Computed values

With HSEsol, we obtain for monoclinic BaCu2ThTe4 (space group #12) a theoretical band-gap energy of 0.92 eV.
With GW (G0W0 from r2SCAN), we obtain for NaNbO3 (space group R3c) a theoretical band-gap energy of 4.63 eV. Experiment gives NaNbO3 (Pbcm) a band gap of 3.4 eV (photoconductivity).
Calculations on tetragonal CsIO4 (space group #141) with r²SCAN yield a theoretical band-gap energy of 3.26 eV.
Calculations on rhombohedral Ca3Mg3Sb4 (space group #166) with r²SCAN yield a theoretical band-gap energy of 0.64 eV.
With an optimally tuned hybrid with spin-orbit coupling, we obtain for AgCoP2Se6 (space group P-31c) a theoretical band-gap energy of 1.44 eV.
With r2SCAN+rVV10, we obtain for Bi2GaTe3Cl3 (space group R-3) a theoretical band-gap energy of 1.78 eV.
Calculations on Sc7As3 (space group P63mc) with r²SCAN yield a theoretical band-gap energy of 0.00 eV.
Calculations on hexagonal CsCdAs (space group #187) with HSEsol yield a theoretical band-gap energy of 0.45 eV.